Calculated properties

Sn2ZrPbO6 [Fm-3m, no. 225] was studied in MACE-MPA-0 (machine-learned potential), where its enthalpy of formation equals -1.64 eV/atom.
CoN [F-43m] (-3.6% uniaxial strain along [111]) was studied in r2SCAN, where its density of states within about 0.2 eV of the Fermi energy equals 0.702 states/eV per atom, its ⟨v_F⟩ equals 4.994 10⁵ m/s, its E(ε) − E(0) equals 6.985 meV/atom and its uniaxial stress (+ tensile, − compressive) equals -6.774 GPa.